Calculated properties

PBEsol predicts that SbNO (Cc) (ε_biax = +1% in the (001) plane, all other strains zero) has a strain energy per atom of 0.579 meV atom⁻¹ and a ⟨σ∥⟩ (tension positive) of 0.457 GPa.